First-principles data

Within r²SCAN, beryllium chromate (space group I-4, #82) is found to have a Fröhlich polaron coupling constant αh of valence-band holes of 3.80, a mean LO-phonon energy ELO of 107 meV, a clamped-ion dielectric constant ε∞ for polaron modeling of 3.12 and a static relative permittivity εs entering the polaron model of 5.7.
ThSeS (space group P2_1/m, #11) was studied in r²SCAN, where its Fröhlich polaron coupling constant αh of valence-band holes equals 4.41, its Eb of the large hole polaron equals 142.2 meV, its mean LO-phonon energy ELO equals 30 meV, its clamped-ion dielectric constant ε∞ for polaron modeling equals 5.15 and its static relative permittivity εs entering the polaron model equals 12.1.
Within r²SCAN, KGeClF2 (space group P2_1/m, #11) is found to have a Fröhlich polaron coupling constant αh of valence-band holes of 7.39, a mean LO-phonon energy ELO of 31 meV, a clamped-ion dielectric constant ε∞ for polaron modeling of 2.65 and a static relative permittivity εs entering the polaron model of 6.5.
Within r²SCAN, MgTiF6 (space group R-3) is found to have a Fröhlich polaron coupling constant αh of valence-band holes of 11.09, a mean LO-phonon energy ELO of 70 meV, a clamped-ion dielectric constant ε∞ for polaron modeling of 2.23 and a static relative permittivity εs entering the polaron model of 6.3.
Rb3BP2 (space group C2/c, #15) was studied in r2SCAN+rVV10, where its Fröhlich polaron coupling constant αh of valence-band holes equals 5.03, its Eb of the large hole polaron equals 117.0 meV, its mean LO-phonon energy ELO equals 22 meV and its static relative permittivity εs entering the polaron model equals 7.8.